Simulation summary

Co3Cu5 in R-3m, (0001) surface by r2SCAN -> E<sub>surf</sub> 1.70 J m⁻²
CaMn<sub>2</sub>F<sub>6</sub> in C2/c by r2SCAN+U -> compression modulus 78 GPa
Co3Ir2O7 in Pmn21 by r2SCAN+U -> mass density 9.09 g cm⁻³, D(E<sub>F</sub>) 0.215 per eV per atom
Ca2Bi2(AsO4)(PO4)2Cl in P1 by r2SCAN -> mass density 4.76 g cm⁻³, formation energy with respect to competing phases 43 meV atom⁻¹, cohesive energy per atom 4.95 eV atom⁻¹